Formula; Symmetry; System; Functional; Remark; Result
orthorhombic MgSiN2; Pna21; Sb substituting for Mg, 6.25% Sb; DFT (LDA); -; "net spin moment of the cell 1 μB; largest spin moment on one atom 0.719 μB"
VMg5O6; C2/m; neutral magnesium-site vacancy (site 1 of 3), supercell size: 36 atoms; r2SCAN+D3(BJ); -; "net spin moment of the cell 7 μB; largest spin moment on one atom 1.994 μB"
Cs2NaTbCl6; Fm-3m; Br substituting for Cl, 1 in 18; DFT-PBEsol; -; "net spin moment of the cell 18 μB; largest spin moment on one atom 5.862 μB"
GaMnGe; P4/nmm; antimony substituting for germanium, 1 out of 8; BEEF-vdW; doubtful; net spin moment of the cell 19.19 μB
BiTa2K3O9; P-3m1; zirconium substituting for tantalum, 1 out of 4; DFT (LDA); doubtful; "net spin moment of the cell 0.080 μB; largest spin moment on one atom 0.012 μB"
yttrium orthoaluminate (YAlO3); Pnma; barium substituting for yttrium, 1 out of 8; DFT-PBEsol; -; "net spin moment of the cell 1 μB; largest spin moment on one atom 0.159 μB"
TlBr2I; P6_3/mmc; sulfur substituting for iodine, 1 out of 8; HSE06+SOC; -; "net spin moment of the cell 1 μB; largest spin moment on one atom 0.489 μB; largest orbital moment on one atom, in size 0.436 μB"
RhSbS3; -; nickel substituting for rhodium in a sheet, 1 out of 8; r2SCAN+rVV10; doubtful: the moment doesn't fit the electron count, so bands are partly filled on this k-mesh; "net spin moment of the cell 1.509 μB; largest spin moment on one atom 1.337 μB"
zircon-type scandium vanadate; I4_1/amd; lead substituting for scandium, 1 out of 6; DFT-PBEsol; doubtful; "net spin moment of the cell 0.327 μB; largest spin moment on one atom 0.064 μB"
NiZnGeO4; Cmcm; F substituting for O (3-fold site), 4.17% F; DFT-r2SCAN; "not the ground state; doubtful: the moment doesn't fit the electron count, so bands are partly filled on this k-mesh"; "net spin moment of the cell 11.52 μB; largest spin moment on one atom 1.683 μB"
Mo2SSe2Te; -; phosphorus substituting for selenium (site 2 of 2) in a sheet, 1 out of 12; DFT-r2SCAN; -; "net spin moment of the cell 1 μB; largest spin moment on one atom 0.226 μB"
Rb4MnBr6; R-3c; neutral Rb vacancy (8-fold site), 44-atom cell; DFT-r2SCAN; -; "net spin moment of the cell 19 μB; largest spin moment on one atom 4.539 μB"